DFT results

Compound & Space group & System & Theory & Remark & Principal ⁶⁹Ga hyperfine value (smallest in size) [MHz] & Principal ⁶⁹Ga hyperfine value (middle in size) [MHz] & Principal ⁶⁹Ga hyperfine value (largest in size) [MHz] \\
\hline
wurtzite GaN & P63mc & Al on Ga's site next to Cd on Ga's site, charge 0, spin 1/2, about Cs symmetry, nucleus: Ga with 4 N at 1.94 to 1.95 Å, 3.52 Å from the atom with the most spin & hybrid DFT (HSE06) & the isotropic part lacks core polarization & -13.8 & -14.9 & -15.0 \\